First-principles data

transition-state theory on rev-vdW-DF2//r2SCAN+rVV10 (no better than guessing on published processes) gives the initial uptake of tricarbonyl(trimethylenemethane)ruthenium after the inhibitor iodoethane (100 Pa; a full layer wherever it stays) on bare Ru(0001) versus methylated amorphous SiO2 (a model of SiOCH), with 2.8 Si-CH3 and 1.4 OH per nm² (precursor at 10 Pa) (remark: this method missed its lab check on sticking probabilities; first steps on ideal surfaces, not a film's selectivity; one patch of a glass that a learned potential made; the limits are for a further step that takes 1 s or no time; the slab may have a lower form; this approach missed its lab check on selectivity; uptake on Ru(0001) is rough; uptake on SiOCH may be too low) a lower bound on log10 of the ratio of uptake rates, Ru(0001) to SiOCH, at 250 °C of -2.1, a lower bound on log10 of the ratio of uptake rates, Ru(0001) to SiOCH, at 350 °C of -1.9, an upper limit of the log10 uptake-rate ratio Ru(0001)/SiOCH at 250 °C of 0.3 and an upper limit of the log10 uptake-rate ratio Ru(0001)/SiOCH at 350 °C of 2.2.